DFT results

amorphous Si₃N₄ with 4.3×10¹⁴ cm⁻² NH₂ and 4.3×10¹⁴ cm⁻² NH, reaction Mo(MeCp)(CO)2(NO) → Mo(MeCp)(CO)(NO)* + CO (Mo(MeCp)(CO)2(NO) = dicarbonyl(methylcyclopentadienyl)(nitrosyl)molybdenum) at a full inhibitor layer of acetylacetone (enol) (bound by Hacac + NH2* → C5H7O2* + NH3; 3.4 per nm²), surface cell area 1.16 nm² / rev-vdW-DF2//r2SCAN+rVV10 (remark: not checked against measurements; from a constrained structure, not a true saddle; its edge-sharing tetrahedra may be unusually reactive; one patch of a glass that a learned potential made; the slab has a lower form) / transition-state energy (relative to the separated reactants) 4.31 eV / activation barrier (from the adsorbed state) 4.87 eV / shift of the transition-state energy by the inhibitor (inhibited less uninhibited surface, each at its best site) 3.78 eV